Calculated properties

When the gas-phase dissociative ionization e⁻ + tBuCOOH → (CH3)3CCO⁺ + OH + 2 e⁻ (parent molecule: pivalic acid) is calculated with r²SCAN-D4//ωB97X-D3(BJ), the thermochemical threshold at 0 K is 10.99 eV.
We ran HSE06 ΔSCF on r²SCAN+rVV10 geometries on a C atom (in C2H5S; bonded to 3 H and C) of reacted EtSH (split into C2H5S (on Si) and H (on Si)) on clean (100) surface of silicon with p(2×2) ordering of buckled dimers (adsorbed at a surface density of 0.85 × 10¹⁴ per cm²) (remark: not checked against measurements; other products may be lower) and found that its ΔEB(C 1s) relative to C bonded to 3 H and C in C2H5SH(g) is -0.86 eV.
When the gas-phase reaction SbH2(NCO) → SbH + HNCO is calculated with PBE0-D3(BJ) (remark: not checked against measurements; the products need a change of spin), the ΔH‡ (298 K), one step is 191.1 kJ/mol and the one-step entropy change on activation at 298 K and 1 bar is 1 J/(mol K).
When the reaction Ga-O + H2O → Ga-OH + H-O of one molecule with one Ga-O bond in Ga2O3 in the amorphous state (minimum from a search over such bonds) is calculated with r²SCAN+rVV10 (remark: this method missed its lab check on reaction energies; a learned potential made the glass; the search is unsure in glasses with a metal; the attacked bond doesn't fully break), the E(product) − E(empty glass) − E(free molecule) is -1.34 eV.
When O on C's site next to O on C's site in 4H-SiC (P63mc) (4H polytype, charge -1, spin 1/2, on the hexagonal site of C and the hexagonal site of C, about C1 symmetry, nucleus: Si with 1 O at 1.67 Å, 2 C at 1.87 to 1.88 Å and 1 Si at 2.35 Å, 2.92 Å from the atom with the most spin) is calculated with HSE06 hybrid DFT (remark: the isotropic part lacks core polarization), the isotropic HFCC of ²⁹Si is -33.8 MHz and the axial component b of the ²⁹Si hyperfine tensor (A∥ = a + 2b) is -5.25 MHz.
We ran PBEsol + Boltzmann transport with a constant mean free path on NiGe2 (nickel digermanide) (Cmce) (r2SCAN-relaxed structure, c < b < a) (remark: the same calculation in r2SCAN missed its lab check) and found that its ordinary Hall coefficient for B ∥ a and ωcτ ≪ 1 at 295 K (RH < 0 for electrons) is 3.88 ×10⁻¹⁰ m³/C, its weak-field ordinary Hall coefficient at 295 K with the magnetic field along the b axis is -0.799 ×10⁻¹⁰ m³/C, its initial slope dρ_H/dB of the ordinary Hall resistivity at 295 K for B ∥ c (negative if electron-like) is -1.14 ×10⁻¹⁰ m³/C and its direction-averaged ordinary low-field Hall coefficient RH at 295 K (negative for electrons) is 0.647 ×10⁻¹⁰ m³/C.
When Co substituting for Si at the Σ9 (221)[1-10] symmetric tilt grain boundary in fluorite CoSi2 (areal concentration: one antisite defect in every 1.27 nm²) is calculated with DFT (PBEsol) (remark: not checked against measurements; a lower, rearranged form isn't counted), the Rice-Wang embrittlement energy per antisite atom, negative if embrittling, antisite atom at the most stable site of either fracture surface is -0.11 eV.
We ran RPBE//rev-vdW-DF2 on CH2NH adsorbed on Hf/N-terminated HfN(100) (remark: the same calculation in rev-vdW-DF2 missed its lab check) and found that its energy of adsorption (negative = exothermic) is -1.45 eV and its ΔE_form with CH4, NH3 and H2 gases as the energy reference is 1.00 eV.